Compound	Space group	System	expt.	Functional	Result
face-centered cubic rhodium	-	-	density 12.44 g/cm³ (298 K), a = 3.796 Å (fcc, 293 K)	DFT-LDA	density 12.92 g/cm^3; average distance from each atom to its closest neighbor 2.655 Å; lattice parameter along the a axis 3.754 Å; ⟨d⟩ from the Rh site to its 12 NNs 2.655 Å
Mo₂WTaSe₈	Cm, No. 8	under uniaxial strain of +0.75% in the [010] direction	-	GFN1-xTB (tight binding)	mean atomic volume 19 Å3/atom
sodium peroxide	Immm, No. 71	(010) plane strained biaxially by -2.4%	-	DFT (PBE)	largest O–ligand distance in the first coordination shell 1.540 Å; strain along the (010) plane normal 1.482 %
ReW	Cmmm, No. 65	under biaxial strain of +2% in the (100) plane, other dimensions fixed	-	DFT (PBE)	D(E) averaged from about 0.2 eV below to about 0.2 eV above EF 0.889 states/eV per atom; average Fermi velocity 6.429 10⁵ m/s; strain energy Es 27.27 meV/atom; mean in-plane normal stress in the tension-positive convention 13.10 GPa
FeMnTi₂	P4/mmm, No. 123	under biaxial strain of +2.25% in the (001) plane, other dimensions fixed	-	LDA (VWN)	total magnetic moment per atom 0.1 Bohr magnetons per atom
YCaPS	P4/mmm, No. 123	(100) plane strained biaxially by -2.4%	-	DFT (PBEsol)	D(E) averaged from about 0.2 eV below to about 0.2 eV above EF 0.039 states/eV per atom; strain energy Es 13.41 meV/atom; mean in-plane normal stress in the tension-positive convention -4.010 GPa
SnMg₂SiN₄	C2, No. 5	(001) plane strained biaxially by +2.4%	-	r2SCAN meta-GGA	average electron effective mass 0.27 m₀
SnTi₂Sr₃O₉	P4/mmm, No. 123	-	-	optB88-vdW	theoretical minimum direct band gap 2.260 eV
Al₂Ni₂CoTi	Amm2, No. 38	-	-	AM05	ΔHf -0.6 eV atom⁻¹
OsCaBa₂O₆	Fm3̄m, No. 225	-	-	DFT-LDA	D(E) averaged from about 0.2 eV below to about 0.2 eV above EF 0.688 states/eV per atom; spin polarization near the Fermi level 9.34 %; maximum site-projected spin moment 0.167 Bohr magnetons
In2O3	C2/m	-2% biaxial strain in the (100) plane	unstrained In2O3 (bcc, Ia-3): density 7.18 g/cm³	r2SCAN meta-GGA	lattice parameter along the a axis 12.37 Å; unit-cell parameter b 3.247 Å; cell parameter along the c axis 6.739 Å; density 7.097 g/cm^3; average distance from each atom to its closest neighbor 2.078 Å; shortest In–neighbor distance in the first coordination shell 2.064 Å
PdSr₂TeO₆	I4/m, No. 87	-	-	DFT (PBEsol)	average electron effective mass 1.32 m₀